Calculated properties

Task: estimate the DFT-PBEsol result for rhombohedral TlGaTe₂ (thallium gallium telluride) [R3̄m] (remark: without LO-TO splitting).
Answer: highest optical phonon frequency at Γ 159 cm^-1

Task: estimate the r²SCAN+SOC result for AgInTcCl6 [R3].
Answer: DOS near EF (about ±0.2 eV) 0.811 states/eV per atom

Q: What does DFT-PBE give for orthorhombic Cu₄In₃Sn [Pmm2]?
A: The formation enthalpy is 0.02 eV atom⁻¹.

Task: estimate the DFT-PBEsol result for rhombohedral ordered AlAs₀.₅Sb₀.₅ [R3m].
Answer: formation enthalpy -0.24 eV atom⁻¹

Task: estimate the DFT-PBE result for cubic ordered GaSb₀.₂₅As₀.₇₅ [P4̄3m].
Answer: theoretical density 5.129 g/cm^3, avg. NN distance rNN 2.530 angstrom, unit-cell edge length a 5.872 angstrom and average distance from the Sb site to its 4 nearest neighbors 2.626 angstrom

Q: What does DFT-PBE give for trigonal CsAu₃O₂ [P3̄m1] (-2.25% isotropic strain within the (101̄0) plane) (remark: without LO-TO splitting)?
A: The highest optical phonon frequency at Γ is 537 cm^-1.

Task: estimate the DFT-PBE result for orthorhombic SiZr₃O₈ [Pmm2].
Answer: cell volume per atom 11.2 Å^3/atom

Task: estimate the DFT-PBE result for BaSrHf2O6 [P4/mmm] (+2% uniaxial strain along [001]) (remark: doubtful).
Answer: hole conductivity effective mass (directional harmonic mean) 1.242 m_e

Task: estimate the HSE06@PBE result for Zn2Sn2P3As [C2] (+2% biaxial strain in the (010) plane, other dimensions held).
Answer: calculated band gap Eg 1.12 eV

Q: What does DFT-r2SCAN give for monoclinic NaInW₂O₈ (sodium indium tungstate) [P2/c] (P2/c chemical order, 100% hetero-pairs)?
A: The energy measured from that of the P2/c ordering with an unlike-pair fraction of 0% is 5.056 meV atom⁻¹.

Q: What does PBE+U give for MnFeIr2O6 [C2/m]?
A: The magnetic moment is 0.04 μB per atom.

Task: estimate the DFT-r2SCAN result for orthorhombic nickel monosilicide [Pnma] (-2.4% isotropic strain within the (010) plane).
Answer: DOS near EF (about ±0.2 eV) 0.226 states/eV per atom

Q: What does DFT-PBEsol give for PdNi3Ge2Si2 [Pm] (at 10 GPa)?
A: The DOS near EF (about ±0.2 eV) is 0.268 states/eV per atom.

Q: What does MACE-MPA-0 (machine-learned potential) give for orthorhombic ordered Ta₀.₅Nb₀.₅P [Pmm2] (-1% axial strain in the [010] direction)?
A: The strain-induced change in total energy is 1.469 meV atom⁻¹ and the uniaxial stress σ (positive in tension) is -3.054 GPa.

Task: estimate the rev-vdW-DF2 result for monoclinic HfPtS₂Te₂ [Pm] (+2% isotropic strain within the (001) plane).
Answer: cell volume per atom 24.5 Å^3/atom

Q: What does DFT-PBEsol give for rhombohedral TlSbPBr [R3m]?
A: The DOS near EF (about ±0.2 eV) is 0.131 states/eV per atom.

Task: estimate the SCAN result for an ultrathin sheet of HfSe₂ (hafnium diselenide).
Answer: electron affinity χ 4.92 eV

Task: estimate the DFT-PBE result for rhombohedral IrH₃ [R3̄c].
Answer: unit-cell edge length a 4.221 angstrom, length of lattice vector c 10.85 angstrom, theoretical density 11.62 g/cm^3 and avg. NN distance rNN 1.725 angstrom

Q: What does AM05 give for monoclinic GeSi₂O₆ [C2]?
A: The calculated minimum vertical band gap is 4.877 eV.

Task: estimate the MACE-MPA-0 (machine-learned potential) result for ZrSi4C5 [P3m1].
Answer: formation enthalpy -0.09 eV atom⁻¹

Task: estimate the RPBE result for trigonal ordered Hg₀.₅Zn₀.₅Se₀.₅Te₀.₅ [P3m1] (using the CdZnSeTe cell parameters).
Answer: calculated band gap Eg 0.00 eV

Q: What does DFT-PBE give for hexagonal molybdenum phosphide (sheared by +3.38% between the [11̄00] and [112̄0] axes)?
A: The lowest optical phonon frequency at Γ (imaginary shown as negative) is 392.5 cm^-1.

Q: What does DFT (LDA) give for W2ZrS6 [P3m1]?
A: The cell volume per atom is 17.8 Å^3/atom.

Q: What does DFT (LDA) give for trigonal RuIr₂ [P3̄m1]?
A: The DOS near EF (about ±0.2 eV) is 0.915 states/eV per atom and the ⟨vF⟩ is 6.355 10⁵ m/s.

Task: estimate the RPBE result for FeCoNi [P3m1].
Answer: DOS near EF (about ±0.2 eV) 1.204 states/eV per atom, ⟨vF⟩ 2.477 10⁵ m/s, spin polarization around the Fermi energy -72.85 % and largest atomic spin magnetic moment 2.561 Bohr magnetons

Q: What does MACE-MPA-0 (machine-learned potential) give for orthorhombic Sb₂SiO₅ [Imm2] (remark: doubtful: it includes the strain energy of another functional's geometry)?
A: The formation enthalpy is -1.46 eV atom⁻¹.

Task: estimate the RPBE result for trigonal Pt₂O [P3̄m1].
Answer: cell volume per atom 14.0 Å^3/atom

Task: estimate the HSE06@PBE result for trigonal ordered WS₀.₅Se₁.₅ [P3m1] (-0.75% isotropic strain within the (0001) plane).
Answer: calculated band gap Eg 1.24 eV

Q: What does GLLB-SC give for monoclinic Pb₂Se₂VO₈Cl [P2₁] (sheared by +2.25% between the [010] and [100] axes)?
A: The hole conductivity effective mass (directional harmonic mean) is 4.811 m_e.

Task: estimate the DFT-PBEsol result for triclinic NaMnO₂ (sodium manganese dioxide) [P1̄] (under 4.5 GPa pressure).
Answer: magnetic moment 0.00 μB per atom

Task: estimate the DFT-r2SCAN result for c-sodium thioantimonate.
Answer: average electron effective mass 0.86 m_e

In the lab, GaSb (F-43m) shows a = 6.096 Å (zincblende, 298 K) and a density of 5.619 g/cm³ (single crystal, 293 K).
Q: What does DFT-PBE give for zincblende gallium antimonide?
A: The unit-cell edge length a is 6.211 angstrom, the theoretical density is 5.308 g/cm^3 and the avg. NN distance rNN is 2.690 angstrom.